Simulation summary

Li4Cl3Br [Pm-3m], point defect Pb(Li) (next to 6 Cl), on 1 of 32 sublattice sites / r2SCAN / reflectance at 589 nm 9.141 % / n at 589 nm 1.866 / extinction coefficient κ (λ = 589 nm) 0.019 / n at 193 nm 2.110 / extinction coefficient κ (λ = 193 nm) 0.237
MoWTe4 [Pmn21] / r2SCAN+SOC (remark: doubtful: it includes the strain energy of another functional's geometry) / E_form -0.19 eV/atom
Ti2NbSb [P4/mmm] / WC / near-Fermi-level density of states (DOS, window half-width ≈ 0.4 eV) 0.821 states/eV per atom
PdAu2 [R-3m] / r2SCAN+SOC / calculated E_gap 0.00 eV
La3Ru2Cu4 [C2/m], (010) surface, 6.3 Å film / HSE06 / near-Fermi-level density of states (DOS, window half-width ≈ 0.2 eV) 0.453 states/eV per atom
Sn3Ge5Se2Te6 [Cm], point defect Sb(Te) (site 1 of 6), on 1 of 18 sublattice sites / r2SCAN / substitutional energy 0.73 eV
Ag2TeO3(001) slab [P21/c], 7.2-Å-thick slab / HSE12s / ionization energy 5.85 eV
Ta3S2 [I4/mmm], point defect O(i)^0, 25-atom supercell, referenced to the pure elements / HSE06+D3(BJ) (remark: doubtful: it includes the strain energy of another functional's geometry) / formation energy E_f -1.60 eV
SrZn3 [C2/m], point defect Li(Zn) (site 3 of 3), on 1 of 27 sublattice sites / r2SCAN / near-Fermi-level density of states (DOS, window half-width ≈ 0.4 eV) 0.458 states/eV per atom
VS [P-6m2], point defect H(i)^0, 36-site supercell / HSEsol / near-Fermi-level density of states (DOS, window half-width ≈ 0.4 eV) 0.515 states/eV per atom
In5AlP2As4 [Cm], point defect v(P)^0 (next to 4 In), 36-site supercell / r2SCAN / average outward displacement of the defect's nearest neighbors -0.214 angstrom / maximum displacement of a host atom from its unrelaxed position 0.688 angstrom
Ca4NiO6 [R-3c], point defect Se(O), on 1 of 24 sublattice sites / DD-RSH-CAM / calculated largest Eg near the Fermi energy 2.543 eV / calculated highest occupied to lowest unoccupied eigenvalue gap 2.543 eV / total spin moment ms of the cell 2 μ_B / highest spin moment of any atom 1.345 μ_B
TaRu3Co2Al4(010) slab [Amm2], 6.3-Å-thick slab / r2SCAN (remark: doubtful) / surface energy σ 2.43 J/m2
Hf3ZrIn4N8 [I4mm] / r2SCAN / near-Fermi-level density of states (DOS, window half-width ≈ 0.4 eV) 0.168 states/eV per atom / alloy formation enthalpy from the P4/nmm parent compounds HfInN2 and ZrInN2 -0.733 meV per atom
SrAuP(100) slab [I41md], 4.3-Å-thick slab / HSE06 (remark: doubtful: this k-mesh is coarse for a metal) / ionization energy 2.19 eV
PbAl2TiO6 [C2/c], point defect v(Ti)^0, 40-site supercell / HSE06 / calculated largest Eg near the Fermi energy 2.043 eV / calculated highest occupied to lowest unoccupied eigenvalue gap 1.467 eV
Sn4Bi2P(10-11) slab [R-3m], 3.7-Å-thick slab / TM (remark: doubtful: it includes the strain energy of another functional's geometry) / surface energy σ 0.58 J/m2
Sc2RuBi(110) slab [P4/mmm], 9.2-Å-thick slab / HSE06 (remark: doubtful: it includes the strain energy of another functional's geometry) / surface energy σ 1.29 J/m2
ZrCuAgSi2 [F222] / optPBE-vdW / cell volume per atom 16.1 Å3/atom
Zr4SnC2Se(11-20) slab [P-6m2], 6.8-Å-thick slab / HSE03 / E_vac − EF 3.23 eV
Ga2AlP3(010) slab [Cc], 5.8-Å-thick slab / HSEsol / electron affinity χ 4.84 eV
CdPSe2S [C2/m], freestanding sheet, 1-layer slab / r2SCAN+D3(BJ) / electron effective mass m* 0.23 mₑ
Ti2Pt9Zn [P4/mmm], neutral Pt vacancy (site 2 of 4), 24-atom cell / HSE06 / near-Fermi-level density of states (DOS, window half-width ≈ 0.4 eV) 0.407 states/eV per atom
Sc4BiSb2 [I-42d], point defect v(Sc)^0, 28-atom supercell, referenced to the pure elements / r2SCAN / formation energy E_f 1.00 eV
Ta2CN [Cmc21], point defect v(Ta)^0, 32-site supercell / r2SCAN / near-Fermi-level density of states (DOS, window half-width ≈ 0.4 eV) 0.425 states/eV per atom
Nb14WZn [P4/mmm], point defect v(Nb)^0 (site 3 of 5), 32-site supercell / r2SCAN / near-Fermi-level density of states (DOS, window half-width ≈ 0.4 eV) 0.999 states/eV per atom
CaSb(10-10) slab [P63/mmc], 8.2-Å-thick slab / LDA / E_vac − EF 3.18 eV
perovskite KZnF3, point defect Na(K), on 1 of 8 sublattice sites / PBEsol / calculated largest Eg near the Fermi energy 3.571 eV / calculated highest occupied to lowest unoccupied eigenvalue gap 3.571 eV
LuIrSn(10-10) slab [P-62m], 6.4-Å-thick slab / PET-OMAD-S (machine-learned potential) / surface energy σ 1.60 J/m2
CoNiSi(110) slab [Pnma], 5.9-Å-thick slab / HSE06 / near-Fermi-level density of states (DOS, window half-width ≈ 0.2 eV) 0.226 states/eV per atom / spin polarization near EF 6.03 % / highest spin moment of any atom 1.898 μ_B
In2AsBi(110) slab [I-42d], 6.9-Å-thick slab / TASK / calculated E_gap 0.83 eV
IrRuCo2Ni4Al8 [Fmm2] / PBEsol / cell volume per atom 12.1 Å3/atom